Computed values

Within r2SCAN meta-GGA, LaCo5H4 (Cmmm) is found to have a magnetic moment of 0.79 μB/atom.
spinel cobalt manganite was studied in r²SCAN+U+rVV10 (remark: the magnetic order is undecided), where its magnetic moment equals 0.00 μB/atom. Experiment gives CoMn2O4 (spinel) a saturation moment per atom of 0.014 μB (4 K).
Within r2SCAN meta-GGA, BaZnBr4 (P-421c) is found to have a magnetic moment of 0.00 μB/atom.
Within r²SCAN+rVV10, BaCr$_2$As$_2$ (I4/mmm) is found to have a magnetic moment of 0.00 μB/atom.
Within HSE06 hybrid DFT, CsAcNb$_2$O$_7$ (P4/mmm) is found to have a magnetic moment of 0.00 μB/atom.
Within r2SCAN meta-GGA, GdPd$_4$AgCd$_4$ (P4/m) is found to have a magnetic moment of 0.72 μB/atom.
Within HSE06 hybrid DFT, LiLu$_2$SbO$_6$ (P2$_1$/c) is found to have a magnetic moment of 0.00 μB/atom.
MnAuTe$_4$ (P2/m) was studied in r2SCAN meta-GGA, where its magnetic moment equals 0.67 μB/atom.
selenium dioxide (Se$_4$O$_8$) (I-4) was studied in r²SCAN+D4, where its magnetic moment equals 0.00 μB/atom.
Lu$_2$TiO$_5$ (P2$_1$/m) was studied in DFT (PBE), where its magnetic moment equals 0.00 μB/atom.
KSnSb (P63mc) was studied in r2SCAN meta-GGA, where its magnetic moment equals 0.00 μB/atom.
Within DFT (PBE), HfCo3B2 (R-3m) is found to have a magnetic moment of 0.00 μB/atom.
Pd$_6$TlBi (P4/mmm) was studied in r2SCAN meta-GGA, where its magnetic moment equals 0.00 μB/atom.
ordered W$_{0.5}$Mo$_{0.5}$F$_3$ (P2$_1$/c) was studied in r²SCAN+U, where its magnetic moment equals 0.00 μB/atom.
NaGeBr3 (Cmcm) was studied in r²SCAN+rVV10, where its magnetic moment equals 0.00 μB/atom.
Cs$_2$CoMn$_2$S$_4$ (I-42d) was studied in r2SCAN meta-GGA (remark: the magnetic order is undecided), where its magnetic moment equals 0.78 μB/atom.
Ti$_3$Fe$_4$Sb$_3$ (P3m1) was studied in r2SCAN meta-GGA (remark: the magnetic order is undecided), where its magnetic moment equals 0.00 μB/atom.
Within r2SCAN meta-GGA, O3-lithium chromium oxide is found to have a magnetic moment of 0.00 μB/atom.
Within r²SCAN+D4, Ag$_3$AsSe$_3$ (R3c) is found to have a magnetic moment of 0.00 μB/atom.
Fe$_3$GaSe$_6$ (P6$_3$) was studied in r2SCAN meta-GGA, where its magnetic moment equals 0.00 μB/atom.
thallium cadmium triiodide (TlCdI$_3$) (Pnma) was studied in r²SCAN+rVV10, where its magnetic moment equals 0.00 μB/atom.
LiCa$_2$Pt$_3$ (R-3m) was studied in rev-vdW-DF2, where its magnetic moment equals 0.00 μB/atom.
TiFe4As2 (P42/mnm) was studied in r2SCAN meta-GGA, where its magnetic moment equals 1.35 μB/atom.
Within r2SCAN meta-GGA, Mg (Pm-3n) is found to have a magnetic moment of 0.00 μB/atom.